DFT results

| crystal | space group | case | functional | remark | result |
|---|---|---|---|---|---|
| the gas-phase reaction Ir(C5Me5)(cod) + NH3 → Ir(NH2)(cod) + C5Me5H | - | cod: 1,5-cyclooctadiene | PBE0-D3(BJ) | not checked against measurements; the saddle lies below the separated products; the functionals disagree widely; the barrier from the reactants' complex may be much higher | single-step enthalpy barrier at 298 K from separated reactants 169.8 kJ/mol; activation entropy at 298 K and 1 bar for a single step, relative to separated reactants -173 J/(mol K) |
| interstitial H near the interface of nitrided SiO2 on 4H-SiC(11-20) | - | 6.8 Å into the 4H-SiC from interface 2, bonded to 1 C at charge +1, bonded to 4 Si at charge -1, Fermi level at the VBM of 4H-SiC, against H2 molecules | HSE06 | one site in one model; not checked against measurements | ΔEf, charge state +1 0.62 eV; ΔEf, charge state 0 3.00 eV; ΔEf, charge state -1 4.23 eV |
| Ge(100)-(2×1):H with one H per dimer atom | - | etch step (*Ge)2GeF2 + HF(g) + H2O(g) → (*Ge)GeF3 + *GeH + H2O(g) (HF breaking the Ge-Ge back bond, with H2O as the proton's relay; once the site has reacted with 1 HF), computational cell spanning 1.28 nm² in the surface plane | r2SCAN+rVV10 | its k-points omit Γ, so the gap may be too wide | slab LUMO energy vs. vacuum after reaction, with any gas-phase product removed -3.99 eV |
| clean Cu(111) surface | - | reaction [C2F3O2]* + Hf(NMe2)4 → NMe2* + [C2F3O2]Hf(NMe2)3* (Hf(NMe2)4 = tetrakis(dimethylamido)hafnium) at a full inhibitor layer of CF3COOH (bound by CF3COOH → C2O2F3* + ½ H2; 6.1 per nm²), cell footprint 1.48 nm² | rev-vdW-DF2//r2SCAN+rVV10 | not checked against measurements; a lower path may exist; from a constrained structure, not a true saddle | transition-state level, with the zero of energy at the separated reactants 4.45 eV |
| amorphous Si3N4 with 4.3 NH2 and 4.3 NH per nm² | - | reaction HCOOH → O2CH* + H* (by O-H scission, opening one of the surface's Si-N bonds), 1.16 nm² cell, gas at 10 Pa | transition-state theory on rev-vdW-DF2//r2SCAN+rVV10 | this method missed its lab check on sticking probabilities; its edge-sharing tetrahedra may be unusually reactive; one patch of a glass that a learned potential made; the product can fall back, so it assumes a further step that takes 1 s; the saddle may be that of another motion; the slab has a lower form; with estimated vibrations | log10 of the net turnover frequency in s⁻¹ at 150 °C, neglecting competing reactions -4.1; log10 of the net turnover frequency in s⁻¹ at 250 °C, neglecting competing reactions -5.9; log10 of the net turnover frequency in s⁻¹ at 350 °C, neglecting competing reactions -7.0; log10 of the net turnover frequency in s⁻¹ at 450 °C, neglecting competing reactions -7.9 |
| Hf₀.₅Zr₀.₅O₂ (polar orthorhombic, Pca2_1) co-doped with Gd on 6.25% and Sc on 6.25% of cation sites, with charge-compensating vacancies on 3.12% of the O sublattice | - | zero stress, single Hf₁₄Zr₁₄Gd₂Sc₂O₆₂ SQS, single domain, axis 1 ∥ long axis, axis 3 ∥ P (fluorite reference) | HSE06 | not checked against measurements; the polar phase is strongly distorted | elastic stiffness C44 70 GPa; elastic stiffness C55 52 GPa; elastic stiffness C66 88 GPa |
| fully OH-functionalized Si(111), one OH per top-layer atom | - | surface O atom (bonded to Si, and to Hf of the adsorbate; 0.1 Å below the adsorbate-free surface's top heavy atom) beside the adsorbed product of the step O-H* + HfCl4 → O-HfCl3* + HCl, adsorption density 0.87 nm⁻² | HSE06 ΔSCF on r2SCAN+rVV10 geometries | its lab check passed, but had no case like this; an idealized termination; the product may have lower forms | O 1s core-electron binding energy (CEBE) from the adsorbate-free substrate's vacuum level on a scale anchored to one measured line 534.91 eV |
| amorphous Al2O3 with 7.2 OH per nm² | - | reaction [C2H5S2]* + MoO2Cl2 → Cl* + [C2H5S2]MoO2Cl at a full inhibitor layer of 1,2-ethanedithiol (bound by ethanedithiol + OH* → C2H5S2* + H2O; 2.7 per nm²), 1.11 nm² cell | r2SCAN+rVV10 | not checked against measurements; an unconfirmed saddle; one patch of a glass that a learned potential made; the slab has a lower form | transition-state level, with the zero of energy at the separated reactants -0.59 eV; activation barrier from the adsorbed state 0.51 eV |
| o-HfO₂ | No. 29 | Be_Hf | r2SCAN | this charge state isn't settled | d_min(Be–O), q = +2 1.63 Å; Be dopant offset from the lattice site at q = +2 0.94 Å; d_min(Be–O), q = +1 1.60 Å; Be dopant offset from the lattice site at q = +1 0.94 Å |
| bare rutile TiO2(110) | - | C atom (in C6H18HfN3; bonded to 3 H and N; one of 6 alike) of the adsorbed product of the step Hf(NMe2)4 → Hf(NMe2)3* + NMe2*, coverage 0.87 per nm² | PBEsol ΔSCF on r2SCAN+rVV10 geometries | not checked against measurements; the product may have lower forms | C 1s binding energy minus that of C bonded to 3 H and one N in Hf(NMe2)4 gas -0.16 eV |
| the gas-phase ligand exchange SiH3N(CH3)2 + SiCl4 → SiH2ClN(CH3)2 + SiHCl3 | - | - | ωB97M-V//ωB97X-D3(BJ) | not checked against measurements | activation enthalpy ΔH‡ at 298 K for the singlet pathway from isolated reactants 140.3 kJ/mol |
| gas-phase reaction Al(CH2CHCH2)I2 → AlHI2 + CH2CCH2 | - | - | RPBE//PBE0-D3(BJ) | the same calculation in ωB97M-V missed its lab check on main-group barriers | activation enthalpy ΔH‡ at 298 K, one step 160.9 kJ/mol |
| initially pristine wurtzite ZnO(10-10) with HCl adsorbed at 6.0 nm⁻² | - | reaction HCl(g) → HCl(surface, split or whole), simulation cell with a 1.34 nm² cross-section parallel to the surface | r2SCAN+rVV10 | not checked against measurements | mean energy change of the reaction on going from zero to this coverage -2.04 eV; mean ΔE_rxn from 4.5 nm⁻² up to this coverage -1.35 eV |
| Lu3Ni7B2 | P63/mmc | r2SCAN structure | PBEsol | - | ρ₀λ product along a (constant mean free path approximation) 23.7 ×10⁻¹⁶ Ω m²; (ρ₀λ)_c, constant mean free path 12.8 ×10⁻¹⁶ Ω m²; ratio λ/⟨σ⟩ of mean free path to direction-averaged conductivity (constant λ) 18.5 ×10⁻¹⁶ Ω m² |
| Cu on a Ni site at the Σ7 (321)[-111] symmetric tilt grain boundary of CsCl-structured NiAl | - | on the Ni site under the strongest compression, 1 solute/0.92 nm² | r2SCAN | not checked against measurements | solute binding energy relative to a substitutional site in bulk NiAl, negative if bound 0.11 eV |
| gaseous AlCl2(Me-amd) | - | name: dichloro(N,N'-dimethylacetamidinato)aluminium | ωB97M-V//ωB97X-D3(BJ) | not checked against measurements; the ion is at best metastable | vertical electron detachment energy of the anion 1.14 eV |